PBE gives substitutional Hf on the Ti site in trigonal C$_3$NbTaTi (P3m1) (1/4 substitution) a cell length a of 3.156 Å, a unit-cell parameter c of 7.727 Å, an average of the 6 shortest interatomic distances from the doping site of 2.257 Å and an atomic volume change ΔΩ/Ω$_0$ of 1.785 %.

r2SCAN predicts that substitutional Se on the N site in monoclinic BaN$_2$ (C2/c) (1/16 substitution) has a cell length a of 7.209 Å, a b of 4.514 Å, a unit-cell parameter c of 7.418 Å, a mean distance between the dopant and the closest atom of 1.825 Å and an atomic volume change ΔΩ/Ω$_0$ of 5.237 %.

PBEsol predicts that a sheet of ordered GaTe$_{0.5}$Se$_{0.25}$S$_{0.25}$ has a cell length a of 3.863 Å, a b of 6.640 Å, an average distance from each atom to its closest neighbor of 2.456 Å, a distance between the outermost atomic planes of 5.168 Å and an avg. distance from Ga to its 4 NNs of 2.506 Å.

PBEsol gives hexagonal ordered W$_{0.25}$Mo$_{0.75}$C (P$\bar{6}$m2) a cell length a of 5.791 Å and a unit-cell parameter c of 2.813 Å.

PBE predicts that a (10-10) film of PtTe2 (about 10 Å thick) has a cell length a of 4.086 Å, a b of 5.371 Å, an average distance from each atom to its closest neighbor of 2.671 Å and a distance between the outermost atomic planes of 9.090 Å.

r2SCAN predicts that trigonal ordered ZnSe$_{0.5}$Te$_{0.5}$ (P3m1) has a cell length a of 4.163 Å and a unit-cell parameter c of 6.836 Å.

PBE predicts that substitutional O on the B site (site 6 of 8) in trigonal ordered W$_{0.75}$Mo$_{0.25}$B$_2$ (P3m1) (3.12% O-doped) has a cell length a of 3.021 Å, a unit-cell parameter c of 14.11 Å, an average of the 3 shortest interatomic distances from the doping site of 2.061 Å and an atomic volume change ΔΩ/Ω$_0$ of 0.823 %.

PBE gives substitutional Ge on the Cu site in cubic Cu$_2$Ni (Fm$\bar{3}$m) (1/16 substitution) a cell length a of 5.507 Å, an average of the 4 shortest interatomic distances from the doping site of 2.325 Å and an atomic volume change ΔΩ/Ω$_0$ of 0.891 %.